First-principles data

When cubic N<sub>4</sub>Si<sub>3</sub> (+1.6% biaxial strain in the (001) plane) is calculated with DFT (PBEsol), the mean in-plane stress, positive in tension is 8.846 GPa. We ran DFT (PBEsol) on CoCu3Al3 (Imm2) (+2.25% biaxial strain in the (100) plane, other dimensions held) (remark: doubtful) and found that its mean in-plane stress, positive in tension is 6.731 GPa. We ran DFT (r2SCAN) on wurtzite InSb (P6<sub>3</sub>mc) (+2% biaxial strain in the (0001) plane, other dimensions held) and found that its mean in-plane stress, positive in tension is 1.901 GPa. When CaNa<sub>2</sub>O<sub>4</sub>Sn (C2/m) (+1.6% biaxial strain in the (010) plane) is calculated with DFT-LDA, the mean in-plane stress, positive in tension is 2.838 GPa. We ran DFT (PBE) on Ba<sub>2</sub>O<sub>6</sub>SnZr (Fm-3m) (+2% biaxial strain in the (001) plane) and found that its mean in-plane stress, positive in tension is 5.308 GPa. When wurtzite MgTe (+1.2% biaxial strain in the (0001) plane) is calculated with DFT-LDA, the mean in-plane stress, positive in tension is 0.846 GPa. When CdSeSiTe<sub>2</sub> (R3m) (-3.6% biaxial strain in the (0001) plane) is calculated with rVV10, the mean in-plane stress, positive in tension is -3.626 GPa. We ran DFT (PBE) on delafossite CuInO<sub>2</sub> (R-3m) (+2% biaxial strain in the (0001) plane) (remark: doubtful) and found that its mean in-plane stress, positive in tension is 3.299 GPa. When CoNiSi<sub>4</sub> (R-3m) (+1% biaxial strain in the (0001) plane) is calculated with DFT (PBEsol) (remark: doubtful), the mean in-plane stress, positive in tension is 3.513 GPa. We ran DFT (PBEsol) on Cd<sub>3</sub>MgO<sub>8</sub>Sn<sub>2</sub> (Pm) (+2% biaxial strain in the (100) plane, other dimensions held) and found that its mean in-plane stress, positive in tension is 5.822 GPa. We ran DFT (PBEsol) on Co2GeS2Se (P21) (-2.4% biaxial strain in the (010) plane) and found that its mean in-plane stress, positive in tension is -10.19 GPa. We ran DFT (PBEsol) on Hf2GeSiO8 (I-4) (-0.8% biaxial strain in the (001) plane) and found that its mean in-plane stress, positive in tension is -4.153 GPa.